| compound | space group | functional | remark | enthalpy of formation [eV per atom] |
|---|---|---|---|---|
| ZrRuAl₂ | No. 216 | vdW-DF-cx | doubtful: it includes the strain energy of another functional's geometry | -0.51 |
| Zr₃MoPd₂Si₃ | No. 38 | r2SCAN | - | -0.92 |
| Li3WO3F3 | R3 | HSE06 | - | -2.65 |
| Cu₂ZnSnSe₂S₂ | No. 35 | PBEsol | - | -0.42 |
| Sc₂AsS | No. 166 | TM | - | -1.74 |
| Cs₃Rb₂CuSb₂ | No. 166 | rev-vdW-DF2 | - | -0.41 |
| Cd₃Mg₂SSe₄ | No. 160 | r²SCAN+rVV10+SOC | - | -1.03 |
| MoMn₃Ge₂C₂ | No. 156 | PBEsol | - | -0.15 |
| Ba₂LaAsO₆ | No. 225 | MS2 | doubtful: it includes the strain energy of another functional's geometry | -2.74 |
| LaCuIn₂Si | No. 44 | HSE06 | - | -0.35 |
| Al₄TiO₈ | No. 12 | rev-vdW-DF2 | doubtful: it includes the strain energy of another functional's geometry | -3.25 |
| LaTeF | No. 166 | PBEsol | - | -2.60 |
| FeCr₂SnO₆ | No. 146 | r2SCAN | - | -1.96 |
| Cu₅Pd | No. 155 | SevenNet-l3i5 (machine-learned potential) | - | -0.07 |
| Ru₃Si₂ | No. 164 | SCAN | - | -0.39 |
| Ti₃S₃Se₂Te | No. 8 | r²SCAN+D3(BJ) | - | -1.37 |